{"compound": "Mo3Al", "space_group": "Pm-3n", "system": "randomly placed Al atoms on Mo sites, 6.2 per 100 lattice sites, or 8% of the Mo sites, atoms at rest, averaged over directions", "method": "PBEsol + Kubo-Greenwood", "remark": "not checked against measurements", "electrical resistivity in the T → 0 limit [micro-ohm cm]": 128, "residual resistivity per unit defect concentration [μΩ cm per % of sites]": 20}
{"compound": "zinc-blende AlAs", "space_group": "F-43m", "system": "O on As's site, in its lowest form at each charge", "method": "DD-r2SCAN", "remark": "not checked against measurements", "P_min (q = 0), lowest principal value of the elastic dipole tensor Pij (P > 0 for expansion) [eV]": -15.3, "P2 (q = 0), elastic dipole tensor eigenvalue with P1 ≤ P2 ≤ P3 (positive for expansion) [eV]": -15.3, "maximum eigenvalue of the elastic dipole tensor Pij for q = 0 (positive = expansive) [eV]": -1.2}
{"compound": "rhodium aluminide", "space_group": "No. 221", "system": "freestanding NW (wire axis ∥ [100], D = 1.84 nm), Al30Rh30 per period, 60 atoms in total", "method": "RPBE on rescaled r2SCAN geometries", "remark": "this method missed its lab check on elements' work functions", "electron work function [eV]": 4.07}
{"compound": "H at an interstitial site in amorphous Ga-Zn oxide (Ga:Zn = 1:5 at. ratio)", "system": "realization no. 2 of the 150-atom cell", "method": "HISS", "remark": "a learned potential made the glass; the activation energy is too high, to judge by measurements", "long-range diffusion barrier relative to the most stable site, q = +1 [eV]": 1.46}
{"compound": "low-density a-InGaZnO4 (ρ = 4.75 g/cm³)", "system": "O atom (bonded to 2 In, 1 Ga and 1 Zn; 3.53 Å from the defect) at an O vacancy (charge +2; the missing O was bonded to 3 In and 1 Ga; nearest metals In at 2.4 Å, In at 2.6 Å, Ga at 2.7 Å, In at 3.0 Å and Zn at 3.6 Å)", "method": "HSE06 on r2SCAN geometries", "remark": "such values missed their lab check; a learned potential made the glass; the structure isn't a minimum in HSE06; includes a lasting rearrangement of the glass", "nuclear quadrupole coupling constant C_Q of ¹⁷O [MHz]": 1.78}
{"compound": "gas-phase ion-pair formation e⁻ + MoCl3(OtBu) → MoCl2(OtBu)⁺ + Cl⁻ + e⁻", "method": "B2GP-PLYP-D3(BJ)//ωB97X-D3(BJ)", "remark": "not checked against measurements", "thermodynamic threshold energy at 0 K [eV]": 7.46}
{"compound": "single Ti adatom on free-standing pristine monolayer 1H-MoS2 under 4% biaxial tensile strain", "method": "RPBE on r2SCAN+rVV10 geometries", "remark": "not checked against measurements; may not be converged; assumes that the spin changes freely", "ΔE‡ for passage through the sheet, relative to the landing site [eV]": 0.85}
{"compound": "non-crystalline SiO2 with 4.1 surface OH groups per square nanometer", "system": "reaction [C4H9O3P]H* + MoO2Cl2 → [C4H9O3P]MoO2Cl* + HCl at a full inhibitor layer of butylphosphonic acid (bound by BuPO3H2 + OH* → PC4H10O3* + H2O; 3.4 per nm²), slab cell with a surface area of 1.45 nm²", "method": "HSE06-D3(BJ)//r2SCAN+rVV10", "remark": "not checked against measurements; one patch of a glass that a learned potential made; the slab has a lower form", "energy of the transition state with respect to the separated reactants [eV]": -0.37, "activation barrier from the adsorbed state [eV]": 0.47}
{"compound": "amorphous indium gallium zinc oxide with an atomic ratio of In:Ga:Zn = 1:3:6", "system": "mean spectrum of 8 random O atoms, pristine, quenched model 3, 1 eV broadening, energies calibrated against the measured ZnO peak", "method": "LAK with a full core hole on r2SCAN geometries", "remark": "not checked against measurements; a learned potential made the glass", "oxygen K-edge photoabsorption cross section at peak 1 of 2 [Mb]": 1.09, "O K-edge absorption cross section at the 2nd of 2 peaks [Mb]": 0.82}
{"compound": "bare (101)-oriented anatase TiO2 substrate", "system": "ordered monolayer of the carboxylic acid C5H10O2 (R-COOH → RCOO* + H*, R = butyl, H* on a surface anion), coverage 2.58 molecules nm⁻², 1 per surface cell", "method": "optB88-vdW on rev-vdW-DF2 geometries", "remark": "this kind of calculation missed its lab check; such changes were mostly too negative", "WF shift vs. uncoated substrate (flat-band vacuum-level step) [eV]": -1.30}
{"compound": "slab of Al0.25Ga0.75N with Si3N4-covered polar faces", "system": "N atom (bonded to 3 Si at 1.71 to 1.83 Å; 6.3 Å from the defect's centre; 5.7 Å into the amorphous Si3N4 from the interface at the metal face (0001) of Al0.25Ga0.75N) at interstitial H (charge +1; 1.5 Å into the amorphous Si3N4 from the interface at the metal face (0001) of Al0.25Ga0.75N) in a stack", "method": "HSE06 ΔSCF", "remark": "atoms' shifts narrowly missed their lab check; one small model of the interface; includes this model's interface dipole", "N 1s XPS peak shift towards higher binding energy from the mean peak position inside defect-free Al0.25Ga0.75N [eV]": 0.43}
{"compound": "clean Si(001)-(2×1)", "system": "reaction SiH3CH3(g) → SiH2CH3* + H* (dissociative adsorption; SiH2CH3 goes to the Sn atom and H to the Si atom) at the two atoms of one dimer (bare Si and bare Sn), lateral cell area of 2.36 nm²", "method": "HSE06-D3(BJ)//r2SCAN+rVV10", "remark": "r2SCAN+rVV10 missed its lab check on barriers; the saddle covers only part of the step", "activation energy from the adsorbed state [eV]": 0.28, "ETS − E(separated reactants) [eV]": -0.45}
{"compound": "amorphous In-Ga-Zn oxide (In:Ga:Zn = 4:2:3)", "system": "Zn atom (bonded to 4 O at 1.92 to 2.08 Å), defect-free, quenched sample 1", "method": "HSE06 on r2SCAN geometries", "remark": "such values missed their lab check; a learned potential made the glass; the sign means little, as η is near 1", "⁶⁷Zn quadrupole coupling C_Q (eQV_zz/h) [MHz]": 20.8}
{"compound": "gas-phase reaction ZrPh(NMe2)3 → Zr(NMe2)3 + Ph", "method": "CCSD(T)//PBE0-D3(BJ)", "remark": "not checked against measurements", "BDE_298 [kJ mol⁻¹]": 359.1}
{"compound": "the gas-phase dissociation ZrCl2(NEt2) → ZrCl2 + NEt2", "method": "B2GP-PLYP-D3(BJ)//ωB97X-D3(BJ)", "remark": "not checked against measurements", "BDE(0 K) [eV]": 4.24}
{"compound": "4H-carborundum", "system": "interstitial tantalum (Ta_{i}), net magnetization 0 μB (q = +1), 1 μB (q = 0)", "method": "hybrid DFT (HSE06)", "remark": "a lower electronic state was found; such energies were too low in their lab check", "vertical optical emission energy, conduction band to defect, charge +1 before capture [eV]": 0.32, "vertical optical transition energy for electron ionization at q = 0 [eV]": 1.33, "classical (Franck-Condon) emission energy for radiative hole capture at charge 0 [eV]": 1.81, "vertical photoionisation energy for hole release from charge state +1 [eV]": 2.82}
{"compound": "Si40O40N18C10H14 model of amorphous SiOCN with 11 at.% hydrogen", "system": "reaction Si-C + HF → Si-F + H-C of one molecule with one Si-C bond, at a representative 1.86 Å Si–C bond, attacked Si coordinated by 2 O, 1 N and 1 C, leaving C by 2 H and 2 Si at 109°, 110° and 112° to the bond", "method": "transition-state theory on r2SCAN+rVV10", "remark": "not checked against measurements; the glass is a bond-switching model; no tunnelling or back reaction", "log10 of the attempt frequency in s⁻¹ at 25 °C, including the zero-point energy factor": 14.1, "log₁₀ of the elementary-step rate constant in s⁻¹ once the molecule has reached the bond, at 400 °C": 1.5, "log10 per-bond rate (s⁻¹, equilibrated with 1 bar of gas, 400 °C)": -4.1, "log10 of the attempt frequency in s⁻¹ at 400 °C, including the zero-point energy factor": 13.0, "log₁₀ of the elementary-step rate constant in s⁻¹ once the molecule has reached the bond, at 900 °C": 6.1, "log10 per-bond rate (s⁻¹, equilibrated with 1 bar of gas, 900 °C)": 0.1}
{"compound": "moly disilicide", "space_group": "No. 139", "system": "freestanding NW (wire axis ∥ [001], D = 0.63 nm), Mo6Si12 per period, 18 atoms in total", "method": "DFT (r2SCAN)", "mean change in bond length after relaxation, relative to the as-cut structure [%]": -2.3, "greatest width of the nanowire between atomic centres [Å]": 4.9}
{"compound": "gas-phase ion-pair formation e⁻ + BF3(PMe3) → BF2(PMe3)⁺ + F⁻ + e⁻", "method": "ωB97M-V//ωB97X-D3(BJ)", "remark": "not checked against measurements", "thermodynamic threshold energy at 0 K [eV]": 8.42}
{"compound": "interstitial H in amorphous In-Ga-Zn-O with an In:Ga:Zn atomic ratio of 10:1:1", "system": "realization no. 5 of the 177-atom cell", "method": "HSE06 + transition-state theory with r2SCAN prefactors", "remark": "a learned potential made the glass; the activation energy is too high, to judge by measurements", "lg(D / cm² s⁻¹) at 100 °C for q = +1": -19.1, "lg(D / cm² s⁻¹) at 200 °C for q = +1": -15.4, "lg(D / cm² s⁻¹) at 300 °C for q = +1": -12.9, "lg(D / cm² s⁻¹) at 400 °C for q = +1": -11.1}
{"compound": "PbZrO3", "space_group": "Pbam", "system": "Ca on Pb's site, on the 4h site with 8 O neighbours at a mean 2.73 Å", "method": "DFT (r2SCAN)", "number of unpaired spins in charge state +1": 1, "number of unpaired spins in charge state 0": 0.0, "number of unpaired spins in charge state -2": 0.0}
{"compound": "Mo-doped polar orthorhombic (Pca2_1) HfO2 with Mo on 6.25% of the cation sites and compensating vacancies on 3.12% of the cation sites", "system": "unstressed, a single quasi-random Hf29Mo2O64 supercell, uniform P reversal in which polar and spacer layers trade places", "method": "r2SCAN+rVV10", "average relative displacement of anions and cations on polarization reversal [Å]": 0.589, "path-averaged Z* per anion [e]": -1.96}
{"compound": "Si32P4O74 supercell representing PSG with Si/P = 8", "system": "one CH4 molecule, at the bottleneck of one simulation cell, within a ring of 9 Si, 1 P and 10 O, centered 2.23 Å from the nearest atom of the unperturbed glass, shortest contact H···O 2.01 Å", "method": "transition-state theory on r2SCAN+rVV10", "remark": "not checked against measurements; the glass is a bond-switching model; uncertain by an order of magnitude or more; a real film may be far more permeable", "log₁₀[P/(mol m⁻¹ s⁻¹ Pa⁻¹)] (that cell, dilute gas, 25 °C)": -37.8, "log₁₀[P/(mol m⁻¹ s⁻¹ Pa⁻¹)] (that cell, dilute gas, 200 °C)": -29.6, "log₁₀[P/(mol m⁻¹ s⁻¹ Pa⁻¹)] (that cell, dilute gas, 400 °C)": -25.3, "log₁₀[P/(mol m⁻¹ s⁻¹ Pa⁻¹)] (that cell, dilute gas, 900 °C)": -20.9}
{"compound": "baddeleyite-type hafnium dioxide", "system": "interstitial hafnium (Hf_{i}), charge +3, spin 1/2, about C1 symmetry, nucleus: Hf with 7 O at 2.00 to 2.24 Å, 2.92 Å from the atom with the most spin", "method": "r2SCAN on HSE06 geometries", "spin density integrated over the atom's Voronoi cell [electrons]": 0.032}